Simulation summary

When CaTi2Ir2 in I4/mmm is calculated with r2SCAN+SOC, the density of states within about 0.2 eV of the Fermi level is 0.683 states/eV per atom.

When LaRuC2 in Cmcm is calculated with WC, the density of states within about 0.2 eV of the Fermi level is 0.581 states/eV per atom.

When Mn2CoZn in P4mm (+0.75% isotropic strain within the (100) plane) is calculated with LDA, the density of states within about 0.2 eV of the Fermi level is 1.353 states/eV per atom, the mean Fermi velocity is 1.524 10⁵ m/s, the spin polarisation near the Fermi level is -22.57 % and the largest spin moment on one atom is 3.610 μB.

When Mo2RhNi in Pmmm is calculated with r2SCAN, the density of states within about 0.2 eV of the Fermi level is 0.739 states/eV per atom and the mean Fermi velocity is 3.758 10⁵ m/s.

When LaAu4Zn in F-43m is calculated with BLYP, the density of states within about 0.2 eV of the Fermi level is 0.577 states/eV per atom.

When LiS8 in P-1 (under 3 GPa) is calculated with rVV10, the density of states within about 0.2 eV of the Fermi level is 0.254 states/eV per atom.

We ran r2SCAN on YHfCu2 in P4/mmm and found that its density of states within about 0.2 eV of the Fermi level is 0.920 states/eV per atom, its mean Fermi velocity is 2.990 10⁵ m/s, its Drude plasma energy (mean over directions) is 4.129 eV, its Drude plasma energy (in the basal plane) is 4.611 eV, its Drude plasma energy (along c) is 2.936 eV and its resistivity times mean free path, ρλ (mean over directions) is 12.79 10⁻¹⁶ Ω m².

When Sb2CrO2Te3 in I4/mmm is calculated with r2SCAN, the density of states within about 0.2 eV of the Fermi level is 0.494 states/eV per atom, the spin polarisation near the Fermi level is 17.92 % and the largest spin moment on one atom is 3.423 μB.

We ran HISS+SOC on In4SnSb in P4/mmm and found that its density of states within about 0.2 eV of the Fermi level is 0.500 states/eV per atom.

When La2Cu2SbP in P-6m2 is calculated with HISS, the density of states within about 0.2 eV of the Fermi level is 0.631 states/eV per atom.

When Pt2Mo-type VNi2 is calculated with r2SCAN-L, the density of states within about 0.2 eV of the Fermi level is 0.867 states/eV per atom and the mean Fermi velocity is 3.453 10⁵ m/s.

We ran PBEsol on Y2RhCdAl4 in Amm2 and found that its density of states within about 0.2 eV of the Fermi level is 0.358 states/eV per atom, its shear modulus (Hill average) is 56.84 GPa, its Young's modulus (Hill average) is 141.8 GPa, its Poisson's ratio (Hill average) is 0.247, its longitudinal speed of sound in a polycrystal is 5.581 km/s and its transverse speed of sound in a polycrystal is 3.234 km/s.

When Hf3Ga in Pm-3n is calculated with PBEsol, the density of states within about 0.2 eV of the Fermi level is 0.866 states/eV per atom, the shear modulus (Hill average) is 67.27 GPa, the Young's modulus (Hill average) is 170.1 GPa, the elastic constant C11 is 242.8 GPa, the elastic constant C12 is 59.24 GPa and the elastic constant C44 is 54.54 GPa.

When Er2BiTe in R-3m (with the lattice vectors of Y2BiTe) is calculated with PBEsol, the density of states within about 0.2 eV of the Fermi level is 3.759 states/eV per atom, the mean Fermi velocity is 0.363 10⁵ m/s, the spin polarisation near the Fermi level is -96.86 % and the largest spin moment on one atom is 2.485 μB.

When TiNbRuAl5 in P4/mmm is calculated with r2SCAN+rVV10, the density of states within about 0.2 eV of the Fermi level is 0.642 states/eV per atom.

We ran SCAN+rVV10 on NbMn in Pm-3m and found that its density of states within about 0.2 eV of the Fermi level is 0.296 states/eV per atom and its mean Fermi velocity is 7.270 10⁵ m/s.

When Mo2IrNi in P4/mmm is calculated with r2SCAN+rVV10, the density of states within about 0.2 eV of the Fermi level is 0.659 states/eV per atom, the mean Fermi velocity is 4.330 10⁵ m/s, the Drude plasma energy (mean over directions) is 6.156 eV, the Drude plasma energy (in the basal plane) is 6.590 eV, the Drude plasma energy (along c) is 5.182 eV and the resistivity times mean free path, ρλ (mean over directions) is 8.942 10⁻¹⁶ Ω m².

We ran r2SCAN on PtGe2 in Pnnm (+1.2% strain applied along the [001] axis) and found that its density of states within about 0.2 eV of the Fermi level is 0.377 states/eV per atom, its energy relative to the unstrained cell is 0.720 meV/atom and its uniaxial stress, positive in tension is 0.722 GPa.

When YZrIn4 in F-43m is calculated with PBEsol, the density of states within about 0.2 eV of the Fermi level is 0.514 states/eV per atom, the shear modulus (Hill average) is 46.75 GPa, the Young's modulus (Hill average) is 117.6 GPa, the elastic constant C11 is 143.9 GPa, the elastic constant C12 is 49.36 GPa and the elastic constant C44 is 46.40 GPa.

We ran r2SCAN on Mn6InGaC2 in Fm-3m (+1% uniaxial strain along [001]) and found that its density of states within about 0.2 eV of the Fermi level is 0.426 states/eV per atom, its spin polarisation near the Fermi level is -44.28 %, its largest spin moment on one atom is 3.244 μB, its energy relative to the unstrained cell is 0.909 meV/atom and its uniaxial stress, positive in tension is 2.300 GPa.

We ran HSE06 on TiVNb6 in P4/mmm and found that its density of states within about 0.2 eV of the Fermi level is 1.294 states/eV per atom.

When HfSe in P-6m2 is calculated with PBEsol+SOC, the density of states within about 0.2 eV of the Fermi level is 0.087 states/eV per atom.

When Hf2Ti2O in P-3m1 is calculated with HISS, the density of states within about 0.2 eV of the Fermi level is 0.541 states/eV per atom.

We ran LAK on Ta2CuAs4 in P-4m2 (on the lattice of Zr2CuAs4) and found that its density of states within about 0.2 eV of the Fermi level is 0.358 states/eV per atom.